[PBEsol] CoAsS (cobalt sulfarsenide) in Pca2_1, (010) slab, 11.0 Å slab: surface energy per unit area = 1.51 J m⁻²
[HSE06] MgPb3SnS5 in Cm, Ag_Pb (site 2 of 3), site fraction 1/9: calculated largest gap near E_F = 0.766 eV, calculated E_LUMO − E_HOMO = 0.000 eV